Simulation summary

Formula, Space group, Method, Average QTAIM charge of Ba [e], Average QTAIM charge of In [e], Average QTAIM charge of B [e], Average QTAIM charge of O [e]
Ba7InB6O18, "R-3, #148", DFT-r2SCAN, 1.64, 2.02, 2.39, -1.54